Simulation summary

Calculations on LiIn₂Sn (space group Fm3̄m) with BLYP yield a volume per atom of 28.6 Å3/atom.
Calculations on SnGePb6 (space group P-42m) (+1.5% biaxial strain in the (001) plane, other dimensions held) with PBE yield a D(E) averaged from about 0.2 eV below to about 0.2 eV above E_F of 0.301 states/eV per atom, a strain energy E_s of 3.416 meV/atom and an average of the two in-plane principal stresses (tension taken as positive) of 0.842 GPa.
Calculations on Ta3Nb3C4 (space group P3m1) (on the lattice of Hf3Nb3C4) with r2SCAN (remark: doubtful: the average over energy may be far from the value at the Fermi level itself, and can even change the other way) yield a D(E) averaged from about 0.2 eV below to about 0.2 eV above E_F of 0.613 states/eV per atom.
With HSE06@PBE, we obtain for InGa2PAs2 (space group Imm2) (-2% biaxial strain in the (001) plane) a calculated direct band gap of 1.145 eV.